First-principles data

With DFT (PBEsol), we obtain for trigonal In8 Mn3 Nb1 (No. 156) (10 GPa) a density of states within about 0.4 eV of the Fermi energy of 0.479 states/eV per atom, a spin polarization near the Fermi level of -12.56 % and a largest local magnetic moment (spin contribution) of 3.604 μB.